DFT results

* Al$_{2}$O$_{3}$-on-In$_{0.5}$Ga$_{0.5}$As heterostructure with (110) substrate orientation, As atom (bonded to 1 Si at 2.42 Å, 1 Ga at 2.48 Å and 1 In at 2.67 Å; bonded to the added Si; 0.5 Å into the In0.5Ga0.5As from the interface) at a Ga dangling bond (backed by three As) with Si in place of the Ga (charge +1; spin moment 1 μB; 1.0 Å into the In0.5Ga0.5As from the interface) in a stack: r2SCAN ΔSCF on HSE06 geometries (remark: atoms' shifts narrowly missed their lab check; one small model of the interface; the alloy is an ordered stand-in; the mean of any spin-split line) E$_{B}$(As 3d, with defect) − E$_{B}$(As 3d, same atom without defect) 0.60 eV
* zinc-blende GaAs (F$\bar{4}$3m), Ga-site Be neighboring an As monovacancy (Be$_{\mathrm{Ga}}$–V$_{\mathrm{As}}$), charge +2, atom: As with 1 Be at 2.21 Å and 3 Ga at 2.45 to 2.47 Å, 2.2 Å from the defect: r2SCAN ΔSCF (remark: such values missed their lab check; one k-point can split like atoms by about 0.3 eV) As 3d core-level binding energy shift from the defect-free crystal 0.25 eV, initial-state term of ΔE$_{B}$(As 3d) (defective minus perfect crystal) 0.17 eV, final-state contribution to the As 3d core-level shift relative to the perfect crystal 0.08 eV